Formula, Space group, System, Method, Remark, Result, experiment
double perovskite Ba2YSbO6, Fm-3m, "In substituting for Y, 1 in 4", PET-OMat-S+D3(BJ) (machine-learned potential), -, substitution energy 5.55 eV, -
VPd₂Au, "R3m, No. 160", "(112̄0) slab, 6.9 Å thick layer", HSE06, doubtful: it includes the strain energy of another functional's geometry, γ_surf 1.37 J m⁻², -
Nb₂Sn₃S₆Se₄, "Cm, No. 8", "2D sheet, 2-layer-thick film", rVV10, doubtful, electron affinity 5.57 eV, -
AgAlSe₂O₈, "C2/m, No. 12", "indium substituting for aluminum (In_Al), sublattice concentration 1/4", r²SCAN+rVV10, doubtful: it includes the strain energy of another functional's geometry, substitution energy 3.79 eV, -
Ti₅As₂S, "Pbam, No. 55", "(100) slab, 10.2 Å thick layer", HSE06, -, theoretical electronic band gap 0.00 eV, -
Cs2ThCl6, P-3m1, "neutral Cs vacancy, 27-atom cell", r2SCAN, -, total magnetization of the cell 0.999 μ_B; largest local magnetic moment (spin contribution) 0.067 μ_B, -
SrCu₂Si₂, "I4/mmm, No. 139", "(100) slab, 8.3 Å thick layer", r2SCAN, -, "near-Fermi-level density of states (DOS, window half-width ≈ 0.2 eV) 0.364 states/eV per atom", -
ZnIn2SiN4, I-42m, -, DD-r²SCANH, -, theoretical electronic band gap 2.40 eV, -
Ca₄PtAu, "P4/mmm, No. 123", "(101) slab, 12.1 Å thick layer", mBEEF, -, "near-Fermi-level density of states (DOS, window half-width ≈ 0.2 eV) 0.342 states/eV per atom", -
Ta2W, P-3m1, "(10-11) surface, 9.2 Å film", HSE06, -, work function Φ 3.34 eV, -
V₆PdAl, "Pm3̄, No. 200", -, HSE12, -, "near-Fermi-level density of states (DOS, window half-width ≈ 0.4 eV) 0.664 states/eV per atom", -
V₆MoRu, "P4/mmm, No. 123", "titanium substituting for vanadium (Ti_V) (site 1 of 3), sublattice concentration 1/24", PBEsol, -, substitution energy 0.31 eV, -
ilmenite-type magnesium titanate, -, -, HISS, -, theoretical electronic band gap 6.18 eV, band gap = 3.7 eV (298 K)
Ba₅ZnIn₂, -, "(010)-oriented film, thickness ≈ 7 Å, indices referred to the ordered cell", r2SCAN, -, work function Φ 2.12 eV, -
Mg₅Cu, "P6̄2m, No. 189", "(101̄0) slab, 9.2 Å thick layer", rVV10, -, theoretical electronic band gap 0.00 eV, -
Li₃UO₄, "I4/mmm, No. 139", -, LDA+U, -, theoretical gap between the highest occupied and lowest unoccupied levels 3.234 eV, -
CoPt₄Ni₄, "I4/mmm, No. 139", -, HSE06, -, magnetic moment 0.81 μ_B/atom, -
RbFeS₂O₈, "P3̄, No. 147", -, HSE06, not the ground state, theoretical largest energy gap near the Fermi level 3.707 eV; theoretical gap between the highest occupied and lowest unoccupied levels 3.707 eV; largest local magnetic moment (spin contribution) 4.247 μ_B, -
BaZnP, -, "(010)-oriented film, ~12 Å thick, indexed on the ordered crystal's axes, outermost Zn replaced by Cd", HSEsol, -, theoretical minimum direct band gap 0.730 eV, -
Ta4NbGe3, I4/mcm, "(100) surface, 10.1 Å film", HISS, doubtful: it includes the strain energy of another functional's geometry, γ_surf 2.80 J m⁻², -
Ba₂SrMnS₆, "Fm3̄m, No. 225", -, vdW-DF, -, "near-Fermi-level density of states (DOS, window half-width ≈ 0.4 eV) 0.764 states/eV per atom; spin polarisation near the Fermi level 2.47 %; largest local magnetic moment (spin contribution) 2.750 μ_B", -
Ba6Ge2O, P21/c, "Cl substituting for O, 1 in 4", HISS, -, total magnetization of the cell 1 μ_B; largest local magnetic moment (spin contribution) 0.037 μ_B, -
MoNi₇, "P6̄m2, No. 187", "neutral molybdenum-on-nickel antisite defect (Mo_Ni) (site 3 of 3), 24 atoms per supercell", LDA, -, "near-Fermi-level density of states (DOS, window half-width ≈ 0.4 eV) 1.303 states/eV per atom", -
L12 TaCo₃, -, "antimony substituting for cobalt (Sb_Co), sublattice concentration 1/24", vdW-DF-cx, -, "near-Fermi-level density of states (DOS, window half-width ≈ 0.4 eV) 0.927 states/eV per atom", -